Simulation summary

| crystal | system | method | remark | result |
|---|---|---|---|---|
| W_Al defect 4.3 Å beneath the Al/Rh-terminated (110) surface of RhAl | - | r2SCAN+rVV10 on rescaled rev-vdW-DF2 geometries | the same calculation in rev-vdW-DF2 missed its lab check on pure metals | substitutional energy of W at the Al site (μ_W and μ_Al from the pure solids) 3.62 eV |
| Br in place of one Si atom 0.6 Å below the Si-terminated hexagonal MoSi2(10-11) surface | Br relaxes off the site | RPBE on rescaled rev-vdW-DF2 geometries | the same calculation in rev-vdW-DF2 missed its lab check on pure metals | reaction energy for substituting Br for Si, consuming HBr(g) and yielding ½ H2(g) and Si(s) 0.06 eV; impurity segregation energy, E(this site) − E(same site type 4.5 Å deep) -4.79 eV |